Formula, Space group, System, Method, Result
La1 Nb2 O8 Y1, C2, under biaxial strain of +1.5% in the (010) plane, MACE-MPA-0 (machine-learned potential), "strain energy E_s 4.731 meV atom⁻¹; average in-plane normal stress (+ tensile, − compressive) 3.632 GPa"
Co1 Ni3 Si8, R-3m, under biaxial strain of -0.5% in the (0001) plane, PET-MAD-S 1.6 (machine-learned potential), atomic volume 13 Å^3/atom
K1 Ni2 O4 Rb3, Amm2, under biaxial strain of -2.4% in the (001) plane, PBE, atomic volume 22 Å^3/atom
chromium trifluoride, R-3c, "(0001) plane strained biaxially by +3.6%, remaining dimensions unchanged", PBEsol, magnetic moment per atom 0.8 μB per atom